Computed values

Calculations on Ag3TlGa2Se6 (space group I-4) with DFT-LDA (remark: doubtful: it includes the strain energy of another functional's geometry) yield a ΔEf of -0.30 eV per atom.
With MACE-MPA-0 (machine-learned potential), we obtain for Fe5PdNi6 (space group Cmmm, No. 65) a ΔEf of -0.04 eV per atom.
Calculations on Sc5GaN6 (space group P4/mmm, No. 123) with r2SCAN meta-GGA yield a ΔEf of -1.85 eV per atom.
Calculations on Pb5Zn2Se2Te5 (space group R3m, No. 160) with DFT-LDA (remark: doubtful: it includes the strain energy of another functional's geometry) yield a ΔEf of -0.29 eV per atom.
Calculations on InGeSb (space group Cm) with AM05 (remark: doubtful: it includes the strain energy of another functional's geometry) yield a ΔEf of 0.10 eV per atom.
Calculations on Co4Ga (space group I4/m, No. 87) (ferromagnetic configuration) with DFT (PBEsol) yield a ΔEf of -0.08 eV per atom.
With PET-OMat-S (machine-learned potential), we obtain for HfZr2Pt4Ge4 (space group Immm) a ΔEf of -0.76 eV per atom.
With HSE06 hybrid DFT, we obtain for Rb3TaCO8 (space group Cm, No. 8) a ΔEf of -1.81 eV per atom.
Calculations on MnFeIr2Co2Pb2 (space group P-4m2, No. 115) with BEEF-vdW yield a ΔEf of 0.28 eV per atom.
Calculations on BaSrMg5Au5 (space group Pmmm) with AM05 (remark: doubtful: it includes the strain energy of another functional's geometry) yield a ΔEf of -0.51 eV per atom.
With DFT-LDA, we obtain for ScHf2As (space group Cmcm, No. 63) (remark: doubtful: it includes the strain energy of another functional's geometry) a ΔEf of -0.67 eV per atom.
Calculations on PdAgSn6 (space group R-3, No. 148) with r2SCAN meta-GGA yield a ΔEf of 0.03 eV per atom.